{"formula": "Sb2OSe2", "sg": "C2/m", "xc": "r2SCAN+rVV10", "Pugh's ductility index (B/G)": 1.51, "longitudinal sound velocity [km s⁻¹]": 3.12, "transverse elastic wave velocity v_t [km s⁻¹]": 1.85, "average sound speed v_avg [km s⁻¹]": 2.04, "Debye characteristic temperature [K]": 211, "κ_L,min [W/(m K)]": 0.46}
{"formula": "C₇H₈N₆O₂S", "sg": "P-1, No. 2", "xc": "r2SCAN+rVV10 shifted to the HSE06 gap", "direct optical absorption onset E_onset at 1 μm⁻¹ [eV]": 2.92, "calculated absorption onset relative to the band gap [eV]": 0.04, "direct optical absorption onset E_onset at 10 μm⁻¹ [eV]": 3.80, "α_direct at λ = 589 nm [per μm]": 0.00, "ideal solar cell efficiency for a 0.5 μm thick absorber with direct absorption only [%]": 3.1}
{"formula": "C14H16O", "sg": "P-1", "xc": "r2SCAN+rVV10", "mean C Bader volume [Å³]": 9.2, "mean H Bader volume [Å³]": 6.6, "mean O Bader volume [Å³]": 16.5}
{"formula": "Ca₂ScPt₄Si₃", "sg": "P-4m2, No. 115", "xc": "r2SCAN", "L* (CIELAB colour)": 73, "CIE 1976 a* coordinate": -3, "CIELAB b* (+ yellow, − blue)": 5, "chroma C*": 6}
{"formula": "Zr6Pt16Al7", "sg": "Fm-3m", "xc": "r2SCAN", "total DOS at the Fermi energy calculated with SOC [per eV per atom]": 0.46, "cohesive energy with SOC [eV per atom]": 6.01}
{"formula": "PrCo12B6", "sg": "R-3m", "xc": "r2SCAN", "net magnetisation without the 4f contribution [μB per formula unit]": 9.62, "magnetic polarization J with 4f moments omitted [T]": 0.59, "Fermi-level spin polarization in percent (4f moments excluded)": -27}
{"formula": "Sr₂MgAu₃Ga₄", "sg": "P-4m2, No. 115", "xc": "r2SCAN", "unscreened plasma energy of the conduction electrons [eV]": 5.29, "minimum Drude plasma frequency over polarization directions [eV]": 4.36, "energy of the lowest plasmon mode [eV]": 12.45, "localised surface plasmon Q factor (−ε_1/ε_2) for 633 nm light": 0.51, "solar absorptance of an opaque sample [%]": 33, "daylight transmission at 10 nm thickness [%]": 32}
{"formula": "Cu₂WTe₄", "sg": "P-42m, No. 111", "xc": "r2SCAN+rVV10", "E(VB) − E(VB−1) [eV]": 0.04}
{"formula": "Np₂N₂Se", "sg": "P-3m1, No. 164", "xc": "r2SCAN", "E_form [eV per atom]": -1.79}
{"formula": "Remeika phase Pr₃Co₄Sn₁₃", "xc": "r2SCAN", "EFG V_zz (Co) [×10²¹ V/m²]": 1.80, "η of the EFG at Co": 0.00, "magnitude of the Co quadrupole coupling constant [MHz]": 18.3, "highest zero-field quadrupole resonance frequency of the Co nuclei [MHz]": 3.92}
{"formula": "Mg8Pt2Ga", "sg": "C2/m", "xc": "r2SCAN", "optical reflectivity R at 450 nm [%]": 67, "optical reflectivity R at 550 nm [%]": 74, "optical reflectivity R at 633 nm [%]": 75, "optical reflectivity R at 650 nm [%]": 74}
{"formula": "BaTiSiO5", "sg": "C2/c", "xc": "HSE06", "calculated E_gap [eV]": 4.13}
{"formula": "Cs₃KCd₂Br₈", "sg": "P-3m1, No. 164", "xc": "r2SCAN+rVV10 shifted to the HSE06 gap", "ordinary index n_o at 589 nm (E ⊥ c)": 1.71, "n_c(589 nm)": 1.77}
{"formula": "Rb₂CaCe₂Se₆", "sg": "C2/m, No. 12", "xc": "r2SCAN+rVV10 shifted to the HSE06 gap", "calculated absorption onset relative to the band gap [eV]": 0.13, "direct optical absorption onset E_onset at 10 μm⁻¹ [eV]": 2.29, "α_direct at λ = 589 nm [per μm]": 0.075, "ideal solar cell efficiency for a 0.5 μm thick absorber with direct absorption only [%]": 17.9}
{"formula": "Na₃Ba₃Sb₂As", "sg": "P-62m, No. 189", "xc": "r2SCAN+rVV10", "convex hull distance ΔE_hull [meV/atom]": 15, "energy of cohesion [eV per atom]": 3.14, "density [g/cm3]": 4.41, "DFT+SOC formation energy [eV per atom]": -1.059}
{"formula": "K₂AgAuO₄", "sg": "Amm2, No. 38", "xc": "r2SCAN", "mean K Bader volume [Å³]": 20.0, "mean Ag Bader volume [Å³]": 19.4, "mean Au Bader volume [Å³]": 22.3, "mean O Bader volume [Å³]": 16.5}
{"formula": "Sc4HfAg3", "sg": "P4/mmm", "xc": "r2SCAN", "mean Sc Bader volume [Å³]": 12.7, "mean Hf Bader volume [Å³]": 32.8, "mean Ag Bader volume [Å³]": 27.4}
{"formula": "pseudocubic cadmium indium selenide", "xc": "r2SCAN+rVV10", "EFG V_zz (Cd) [×10²¹ V/m²]": 0.40, "η of the EFG at Cd": 0.00, "EFG V_zz (In) [×10²¹ V/m²]": 2.27, "η of the EFG at In": 0.51, "magnitude of the In quadrupole coupling constant [MHz]": 42.3, "highest zero-field quadrupole resonance frequency of the In nuclei [MHz]": 6.91}
{"formula": "BaGeOF4", "sg": "Pbcm", "xc": "r2SCAN", "E_form [eV per atom]": -3.23}
{"formula": "PdAu₆Zn₂", "sg": "C2/m, No. 12", "xc": "r2SCAN", "elastic constant C11 [GPa]": 176, "elastic constant C12 [GPa]": 139, "elastic constant C13 [GPa]": 121, "elastic constant C22 [GPa]": 152, "elastic constant C23 [GPa]": 129, "elastic constant C33 [GPa]": 181}
{"formula": "m-Co₄Al₁₃", "sg": "C2/m, No. 12", "xc": "r2SCAN", "elastic constant C11 [GPa]": 258, "elastic constant C12 [GPa]": 93.8, "elastic constant C13 [GPa]": 68.0, "elastic constant C22 [GPa]": 216, "elastic constant C23 [GPa]": 65.1, "elastic constant C33 [GPa]": 262}
{"formula": "C₂₁H₄₈N₃NaZn", "sg": "P1, No. 1", "xc": "r2SCAN+rVV10", "electron effective mass m_n* (density of states) [m0]": 2.4, "effective density of states at the conduction band edge at 300 K [per cm³]": 9.1e+19, "energy separation between the two lowest conduction bands [eV]": 0.32, "m_h* [m0]": 3.3, "m*_DOS,h [m0]": 8.2, "effective density of states in the valence band at 300 K [per cm³]": 5.9e+20}
{"formula": "CsCd₂", "sg": "Imma, No. 74", "xc": "r2SCAN", "unscreened plasma energy of the conduction electrons [eV]": 2.87, "minimum Drude plasma frequency over polarization directions [eV]": 2.54, "energy of the lowest plasmon mode [eV]": 6.31, "solar absorptance of an opaque sample [%]": 48, "daylight transmission at 10 nm thickness [%]": 35, "hyperbolic bandwidth [eV]": 0.00}
{"formula": "C10H14CdN4O4", "sg": "P-1", "xc": "r2SCAN+rVV10", "electron effective mass m_n* (density of states) [m0]": 6.7, "effective density of states at the conduction band edge at 300 K [per cm³]": 4.4e+20, "energy separation between the two lowest conduction bands [eV]": 0.14, "m_h* [m0]": 4.9, "m*_DOS,h [m0]": 10, "effective density of states in the valence band at 300 K [per cm³]": 8.1e+20}